Calculated properties

Within a mean-field microkinetic model on RPBE//rev-vdW-DF2 (worse than guessing on published processes), Rh(211) surface under thermal ALD of Rh with [RhCl(CO)2]2 and NH3 supplied in turn (doses: 10 Pa for 2 s then 100 Pa for 10 s, with 5 s purges) (remark: this model missed its lab check; every site acts as a step edge in the model; the model has no sink for the precursor's carbon, so any that stays limits growth; no growth of Rh; that may be false, as this functional puts deposition too far uphill; not yet steady) is found to have a net Rh growth per cycle (100 °C) of 0.037 atoms/nm². thermal ALD of RhSi on Si-terminated MnP-type RhSi(011) (axes b < a < c) from RhCp(CO)2, then SiHCl3, then H2 (doses: 10 Pa for 2 s then 100 Pa for 10 s then 100 Pa for 10 s, with 5 s purges) was studied in a mean-field microkinetic model on r2SCAN+rVV10//rev-vdW-DF2 (worse than guessing on published processes) (remark: this model missed its lab check; the model has no sink for the precursor's carbon, so any that stays limits growth; some by-products' volatility is assumed; no growth of RhSi, with solid C favoured; that may be false, as this functional puts deposition too far uphill), where its net Rh growth per cycle (100 °C) equals 0.00 atoms/nm² and its net Si growth per cycle (100 °C) equals 0.00 atoms/nm².